{"compound": "loss of one H atom from adsorbed CH₃C(CH₂)CH₃ to the Mo(110) surface, leaving CH₃C(CH₂)CH₂* and H*", "method": "harmonic transition-state theory on RPBE//rev-vdW-DF2", "decadic logarithm of the forward rate coefficient in s⁻¹ at 200 °C": 9.0, "decadic logarithm of the forward rate coefficient in s⁻¹ at 300 °C": 9.7, "decadic logarithm of the forward rate coefficient in s⁻¹ at 400 °C": 10.2, "300 °C reverse rate constant per site at unit coverages, log10(k/s⁻¹)": 2.6, "log10 of the reaction probability per gas-surface collision at 300 °C": -4.5}
{"compound": "reaction Ru(Me-amd)2(CO)2* + O* → Ru(CH3NC(CH3)NCH2)(Me-amd)(CO)2* + OH* on Ru(10-11)", "system": "Me-amd: N,N'-dimethylacetamidinate", "method": "harmonic transition-state theory on r2SCAN+rVV10//rev-vdW-DF2", "remark": "the same calculation in rev-vdW-DF2 missed its lab check on barriers; a lower path, on which other bonds change too, may exist", "log10 k_fwd (s⁻¹ per site, unit coverages) at 200 °C": -2.3, "log10 k_fwd (s⁻¹ per site, unit coverages) at 300 °C": 0.2, "log10 k_fwd (s⁻¹ per site, unit coverages) at 400 °C": 2.0, "300 °C reverse rate constant per site at unit coverages, log10(k/s⁻¹)": -0.2}